DFT results

Crystal & Space group & System & Theory & Computed band gap [eV] & expt. \\
\hline
zinc-blende BP & F-43m & -2.4% uniaxial strain along [001] & r2SCANh & 1.48 & unstrained BP (zinc blende, F-43m): band gap = 2.0 eV \\